First-principles data

r2SCAN+U gives cubic Cs2HgFeF6 (No. 225) a ρ_calc of 5.68 g/cm^3 and an energy relative to competing phases of 87 meV atom⁻¹. r2SCAN meta-GGA predicts that orthorhombic MgZrNi (No. 69) has a ρ_calc of 5.42 g/cm^3, an energy relative to competing phases of 133 meV atom⁻¹, a cohesive energy of the solid of 4.19 eV per atom and a DOS at EF of 0.81 per eV per atom. DFT (PBE) gives trigonal ZnZr(BO3)2 (No. 163) a ρ_calc of 4.43 g/cm^3, an energy relative to competing phases of 58 meV atom⁻¹ and a cohesive energy of the solid of 6.33 eV per atom. r2SCAN meta-GGA gives monoclinic Han purple (No. 10) a ρ_calc of 3.98 g/cm^3 and a cohesive energy of the solid of 5.79 eV per atom.